Calculated properties

Task: estimate the DFT (PBEsol) result for B2 HfRu (space group Pm-3m) (+3% uniaxial strain along [111], other dimensions held).
Answer: density of states within about 0.2 eV of the Fermi level 0.237 states/eV per atom, mean Fermi velocity 6.754 10⁵ m/s, energy relative to the unstrained cell 13.70 meV/atom and uniaxial stress, positive in tension 8.754 GPa

Task: estimate the mBJ result for MgVSbO6 (space group Cm) (remark: doubtful).
Answer: electron effective mass 4.91 m_e

Task: estimate the optPBE-vdW result for NbNO2F6 (space group C2/m) (at 1 GPa).
Answer: volume 13.3 Å³/atom

Q: What does DFT-LDA give for zincblende GaSb ((001)-plane biaxial strain: -0.8%)?
A: The volume is 27.9 Å³/atom.

Q: What does r2SCAN meta-GGA give for PbSnMg2Se4 (space group R3m)?
A: The electron effective mass is 0.33 m_e.

Q: What does r2SCAN meta-GGA give for Cr3Co (space group Pm-3n)?
A: The volume is 11.1 Å³/atom.

Task: estimate the HSE06+BSE result for C2H12Tl2N2 (space group P21/c).
Answer: binding energy of the lowest direct exciton 0.802 eV, energy of the lowest bright exciton 3.883 eV and refractive index at 589 nm with excitons 1.985

Q: What does OFR2 give for C4H8N2O4 (space group C2/m) (applied [100]–[010] shear of +3.6%) (remark: doubtful)?
A: The electron effective mass is 1.84 m_e.

Task: estimate the GFN1-xTB (tight binding) result for ordered InP0.4As0.4Sb0.2 (space group C2) (remark: without LO-TO splitting).
Answer: highest zone-center phonon 331 cm-1

Q: What does r2SCAN meta-GGA give for CuAg2VS3Se (space group Cm)?
A: The shear modulus (Hill average) is 13.07 GPa, the Young's modulus (Hill average) is 34.14 GPa, the Poisson's ratio (Hill average) is 0.306, the longitudinal speed of sound in a polycrystal is 3.319 km/s and the transverse speed of sound in a polycrystal is 1.754 km/s.

Task: estimate the r2SCAN+rVV10 result for Nb2CoAl4 (space group Cm) (spins alternating (010) planes).
Answer: density of states within about 0.4 eV of the Fermi level 0.409 states/eV per atom and largest spin moment on one atom 1.412 μB

Q: What does MACE-MPA-0 (machine-learned potential) give for YCuO3 (space group R-3c)?
A: The volume is 11.0 Å³/atom.

Task: estimate the TASK result for Na2MnSnSe4 (space group I-4).
Answer: magnetic moment 0.00 μB/atom

Q: What does r2SCAN meta-GGA give for Co5Al (space group P4/mmm) (remark: doubtful: the cell is unstable against strain in DFT)?
A: The elastic constant C44 is 155.3 GPa, the Poisson's ratio (Hill average) is 0.268, the longitudinal speed of sound in a polycrystal is 6.400 km/s, the transverse speed of sound in a polycrystal is 3.603 km/s and the elastic Debye temperature is 533.3 K.

Q: What does DFT (PBEsol) give for Cs2LiCrH6 (space group P-3m1)?
A: The density is 3.374 g/cm³, the mean distance to the nearest neighbour is 2.035 Å, the lattice constant a is 6.146 Å, the lattice constant c is 4.976 Å and the mean distance from the Cs site to its 18 nearest neighbours is 3.392 Å.

Q: What does MACE-MPA-0 (machine-learned potential) give for KLiAuAs (space group R3m)?
A: The elastic constant C44 is 3.54 GPa and the Poisson's ratio (Hill average) is 0.316.